[r2SCAN] Ba2MgB6O12 (01-15) surface in R-3, 2 O termination above O: shift of the outer O atoms toward the vacuum, relative to the slab midplane = -0.23 Å
[r2SCAN] Ag2PdO2 (013) surface in Immm, O termination above Ag: shift of the outer O atoms toward the vacuum, relative to the slab midplane = -0.33 Å
[r2SCAN] Chevrel phase CaMo6S8 (11-20) surface, S termination above S: shift of the outer S atoms toward the vacuum, relative to the slab midplane = 0.10 Å
[r2SCAN] CoPdSb2 (10-11) surface in P-3m1, a half-occupied layer of Co termination above Sb: shift of the outer Co atoms toward the vacuum, relative to the slab midplane = -0.25 Å
[r2SCAN] Cu2MgSiSe2S2 (001) surface in C2, a half-occupied layer of Mg termination above Se: shift of the outer Mg atoms toward the vacuum, relative to the slab midplane = -1.15 Å
[r2SCAN] Na2CdCl4 (110) surface in Pbam, Na termination above Cl: shift of the outer Na atoms toward the vacuum, relative to the slab midplane = -0.53 Å
[r2SCAN] K2NaTlF6 in Fm-3m, (100) surface, ending in half a plane of K2F2 over NaTlF4: shift of the outer F atoms toward the vacuum, relative to the slab midplane = 0.06 Å, shift of the outer K atoms toward the vacuum, relative to the slab midplane = -0.47 Å
[r2SCAN] K3Ho(PO4)2 (001) surface in P21/m, O termination above K: shift of the outer O atoms toward the vacuum, relative to the slab midplane = 0.13 Å
[r2SCAN] AgBiF4 in P4/mmm, (100) surface, ending in half a plane of AgF2 over BiF2: shift of the outer Ag atoms toward the vacuum, relative to the slab midplane = -0.18 Å, shift of the outer F atoms toward the vacuum, relative to the slab midplane = -0.24 Å
[r2SCAN] cubic SrNbO3 (210) surface, a half-occupied layer of SrO termination above NbO2: shift of the outer Sr atoms toward the vacuum, relative to the slab midplane = -0.18 Å, shift of the outer O atoms toward the vacuum, relative to the slab midplane = -0.20 Å
[r2SCAN] Hf3Sn2S8 (100) surface in C2/m, Sn termination above 4 S: shift of the outer Sn atoms toward the vacuum, relative to the slab midplane = -0.98 Å
[r2SCAN+U] 9R-barium manganese trioxide (10-11) surface, a half-occupied layer of BaO termination above Ba: shift of the outer O atoms toward the vacuum, relative to the slab midplane = -0.21 Å, shift of the outer Ba atoms toward the vacuum, relative to the slab midplane = -0.25 Å